Task: estimate the r2SCAN result for the (100) surface plane of monoclinic Al$_6$As$_5$P (C2, #5) (12.0 Å slab).
Answer: E$_{vac}$ − E$_{CBM}$ 4.3 eV

Q: What does HSE06 give for the (11$\bar{2}$0) surface plane of trigonal discandium carbide (P$\bar{3}$m1, #164) (9.9 Å slab)?
A: The density of states within about 0.2 eV of the Fermi energy is 0.427 states/eV per atom.

Q: What does HISS give for an isolated sheet of monoclinic Ga$_3$In$_3$STe$_5$ (Cm, #8) (1-layer)?
A: The calculated bandgap energy is 2.1 eV.

Q: What does r2SCAN give for the (110) surface plane of monoclinic I$_5$La$_2$ (P2$_1$/m, #11) (7.7 Å slab)?
A: The E$_{vac}$ − E$_{CBM}$ is 3.9 eV.

Task: estimate the r²SCAN+rVV10+SOC result for monoclinic As$_4$Ga$_4$InSb (Cm, #8).
Answer: calculated largest eigenvalue gap in the neighborhood of the Fermi level 0.361 eV and calculated HOMO-LUMO gap 0.361 eV

Task: estimate the r²SCAN+D3(BJ) result for a neutral interstitial O atom ($\mathrm{O_{i}}$) in monoclinic AgPt$_3$ (C2/m, #12) (36-atom host supercell, Ag-rich regime) (remark: doubtful: it includes the strain energy of another functional's geometry).
Answer: defect formation enthalpy ΔH$_f$ 1.3 eV

Q: What does r2SCAN give for a Sc substitutional on Ga ($\mathrm{Sc_{Ga}}$) in chalcopyrite copper gallium telluride (substitution level 1/8)?
A: The lattice parameter a is 6.055 Å, the cell parameter along the c axis is 12.10 Å, the ⟨d$_{NN}$⟩ (dopant site, 4-fold coordination) is 2.783 Å and the volume change per atom is 1.452 %.

Task: estimate the PBEsol+D3(BJ) result for monoclinic CdSSe$_2$TeZn$_3$ (Pm, #6) (remark: doubtful: it includes the strain energy of another functional's geometry).
Answer: formation energy per atom -0.5 eV per atom

Task: estimate the PBEsol result for the (11-20) surface of BaAg2 (P6/mmm) (14.4 Å film).
Answer: surface energy per unit area 0.7 J/m^2

Q: What does PBEsol give for the (100) surface plane of orthorhombic Co$_5$Ta (Cmmm, #65) (7.1 Å slab)?
A: The work function is 4.6 eV.

Task: estimate the MS-B86bl result for neutral Hf on the Ti site ($\mathrm{Hf_{Ti}}$) (site 1 of 3) in tetragonal ordered Hf$_{0.5}$Ti$_{1.5}$Pd (P4mm, #99) (24-atom cell, chemical potentials of the pure elements) (remark: doubtful: it includes the strain energy of another functional's geometry).
Answer: defect formation enthalpy ΔH$_f$ 0.0 eV

Q: What does PET-OMAD-S (machine-learned potential) give for the (11$\bar{2}$0) surface plane of trigonal BaBiHMg (P3m1, #156) (12.0 Å slab)?
A: The surface energy per unit area is 0.6 J/m^2.

Q: What does r2SCAN give for a (101) film of Hf5AlPb2 (about 7 Å thick, with Ge for the outermost Pb)?
A: The density of states within about 0.2 eV of the Fermi energy is 0.856 states/eV per atom.

Task: estimate the HSE06 result for a neutral In vacancy defect ($\mathrm{Vac_{In}}$) (10-fold site) in monoclinic AgAu$_6$In$_2$Sb (Cm, #8) (30-atom cell, chemical potentials of the pure elements) (remark: doubtful: it includes the strain energy of another functional's geometry).
Answer: defect formation enthalpy ΔH$_f$ 1.2 eV

Q: What does LDA give for the (110) surface plane of cubic CuGaHfPd (F$\bar{4}$3m, #216) (8.8 Å slab) (remark: doubtful: it includes the strain energy of another functional's geometry)?
A: The surface energy per unit area is 2.2 J/m^2.

Task: estimate the PBEsol result for an Al substitutional on Ge ($\mathrm{Al_{Ge}}$) (site 2 of 3) in orthorhombic Ge$_2$Si (C222$_1$, #20) (substitution level 1/32).
Answer: ΔE$_{sub}$ 0.6 eV

Q: What does PBEsol give for the (010) surface plane of monoclinic BiIn$_3$Se$_6$ (P2$_1$/m, #11) (6.2 Å slab)?
A: The surface energy per unit area is 0.5 J/m^2.

Q: What does r2SCAN give for a vanadium substitutional on Ta in tetragonal GaMn$_2$Ta (P4/mmm, #123) (substitution level 1/8) (remark: doubtful)?
A: The density of states within about 0.4 eV of the Fermi energy is 0.637 states/eV per atom, the spin polarisation in the vicinity of the Fermi level is -7.02 %, the total spin magnetic moment of the cell is 25.68 μB and the largest local magnetic moment (spin contribution) is 2.430 μB.

Task: estimate the PET-MAD-S 1.6 (machine-learned potential) result for tetragonal FrK$_2$NbO$_4$ (I$\bar{4}$2m, #121).
Answer: bulk modulus B$_0$ 35 GPa

Q: What does HSE06 give for neutral Te on the Zn site ($\mathrm{Te_{Zn}}$) (site 4 of 6) in trigonal S$_3$Se$_2$TeZn$_6$ (P3m1, #156) (36-atom host supercell)?
A: The average outward displacement of the defect's nearest neighbors is 0.310 Å and the maximum change in position of a host atom is 0.476 Å.

Task: estimate the mBEEF result for neutral Ti on the Nb site ($\mathrm{Ti_{Nb}}$) (4-fold site) in monoclinic Nb$_2$O$_8$TiZn (P2, #3) (24-atom host supercell).
Answer: total spin magnetic moment of the cell 1 μB

Task: estimate the PBEsol result for tetragonal NbTi (P4/nmm, #129).
Answer: density of states within about 0.2 eV of the Fermi energy 1.671 states/eV per atom and average v$_F$ 3.274 10⁵ m/s

Q: What does r2SCAN give for orthorhombic I$_3$K$_2$Rb (Immm, #71)?
A: The formation energy per atom is -1.8 eV per atom.

Task: estimate the HISS result for a Pd substitutional on Al ($\mathrm{Pd_{Al}}$) in cubic manganese aluminum (Pm$\bar{3}$m, #221) (substitution level 1/16).
Answer: density of states within about 0.4 eV of the Fermi energy 0.274 states/eV per atom, spin polarisation in the vicinity of the Fermi level -43.90 %, total spin magnetic moment of the cell 60.63 μB and largest local magnetic moment (spin contribution) 4.022 μB